Formula & Symmetry & System & Method & Remark & Result \\
\hline
hydrogen adatom on a free-standing WSe2 monolayer & - & θ = 0.66 nm⁻² & r²SCAN+rVV10 & - & shortest bond from adsorbate H to surface W 1.85 Å \\
Mo & Im-3m & free-standing 1.1 nm thick (100) film, 7 atomic layers, 300 K, current along [001] & PBEsol + non-self-consistent spin-orbit coupling on rescaled r²SCAN geometries & not checked against measurements; functionals differ widely on its moments & ballistic electrical conductance per unit transverse length 13.7 G₀/nm; ballistic electrical conductance divided by cross-section area 0.966 ×10¹⁵ S/m²; ballistic G/A as a fraction of the bulk value 0.746; σ/σ_bulk (same constant τ) 0.394 \\
glassy InGaZnO4 & - & Zn atom (bonded to 4 O; 2.43 Å from the defect) at interstitial H (charge +1; as a hydroxyl; nearest metals Ga at 2.4 Å, Zn at 2.4 Å, Zn at 2.5 Å, Zn at 2.8 Å and Ga at 2.9 Å) & HSE06 on r²SCAN geometries & such values missed their lab check; a learned potential made the glass & ⁶⁷Zn quadrupole coupling constant (C_Q) -23.9 MHz \\
indium gallium oxide (amorphous, 3 In per 1 Ga) & - & O atom (neighbours Ga at 1.85 Å (which has 4 O), In at 2.24 Å (6 O), In at 2.25 Å (5 O)), quenched, defect-free, sample ID 3, 1 eV broadening applied, energy calibrant: measured ZnO peak & r²SCAN with half a core hole & not checked against measurements; a learned potential made the glass & peak absorption cross section at the oxygen K edge (1st peak out of 3) 0.99 Mb; O K-edge XAS peak cross-section (peak 2 of 3) 0.93 Mb; oxygen K-edge X-ray absorption cross section at peak 3 of 3 0.71 Mb \\
monoclinic Ga2O3 & - & interstitial Fe (Fe(i)) & r²SCAN with HSE06 band edges & a lower state may be missing; less sure for a partly filled d or f shell; an unsure finite-size correction; the carriers may be the host's own; a charge may not be stable; the host's gap may be too narrow & (3+/4+) defect level above the top of the valence band 0.55 eV; (3+/4+) defect level below the bottom of the conduction band 3.64 eV \\
free-standing (100) slab of polar orthorhombic (Pca21) HfO2 with 8 cation layers & - & polar axis along c, 2 O per surface replaced by 2 F each, per 25 Å² cell & r²SCAN on r²SCAN+rVV10 geometries & not checked against measurements & surface energy per unit area (mean of both faces, relative to the crystal and free HF and H2O at 0 K) -1.24 J/m2; relative energy (references: monoclinic P21/c bulk, free HF and free H2O, 0 K) -182.0 meV per cation; E(parent bulk) − E(monoclinic P21/c bulk) 61.7 meV per cation; energy of the exchange reaction between the bare film and HF, evolving H2O, per O replaced by 2 F (negative if exothermic) -2.322 eV; absolute vacuum-level difference between the two surfaces 0.00 eV \\
the sublimation Ga2(C5H10N)2H4(s) → Ga2(C5H10N)2H4(g) (C5H10N has SMILES C1CC[N-]CC1) & - & molecular crystal, space group P21/c, 2 formula units per primitive cell & r²SCAN-D4//rev-vdW-DF2 & the same calculation in rev-vdW-DF2 missed its lab check on differences between like compounds & static sublimation energy without vibrational contributions 96.1 kJ/mol; heat of sublimation at 298 K 91.6 kJ/mol; static sublimation energy (D4 dispersion term only) 64.5 kJ/mol \\
quartz (O2Si) & P3221 & S-N pair (S(O)–N(O)), charge -1, atom: N with 2 Si at 1.61 to 1.63 Å, part of the defect & HSE06 ΔSCF on r²SCAN geometries & such values missed their lab check & N 1s binding energy minus that of nitrogen substituting for oxygen in charge state -1 0.19 eV \\